Calculated properties

tetragonal CaScSe2 (P4/nmm), (100) slab, slab thickness = 6.0 Å; vdW-DF-cx; calculated band gap 0.00 eV
triclinic Cu7GaAl4 (P-1), (001) slab, slab thickness = 19.0 Å; HSE; calculated band gap 0.00 eV
monoclinic Fe3Ni2Cu (C2); PBEsol+DMFT; calculated band gap 0.00 eV
tetragonal CaSnS2 (P4/nmm); r²SCAN; calculated band gap 0.64 eV
tetragonal LaRhGa (P4/nmm), (100) slab, slab thickness = 4.3 Å; HSE; calculated band gap 0.00 eV
Nb3Mo2CrC4N2 (C2/m); HSE (remark: not the ground state; doubtful); calculated band gap 0.00 eV
orthorhombic Ta2NbW3 (Cmmm), (010) slab, slab thickness = 13.6 Å; HSE; calculated band gap 0.00 eV
rhombohedral Ti7Ni6 (R-3m), (10-11) slab, slab thickness = 4.1 Å; HISS; calculated band gap 0.00 eV